DFT results

According to r2SCAN+rVV10, In2AsP (space group P-4m2) has a ΔE_f of -0.35 eV atom⁻¹.
According to DFT (PBEsol), Ti₃TlN (space group Pm-3m, no. 221) has a ΔE_f of -0.89 eV atom⁻¹.
At the r2SCAN meta-GGA level, Pt₅ZnGa₂ (space group Cmmm, no. 65) shows a ΔE_f of -0.59 eV atom⁻¹.
According to r2SCAN+D4, Ga₄TeSe₃ (space group P6₃mc, no. 186) has a ΔE_f of -0.59 eV atom⁻¹.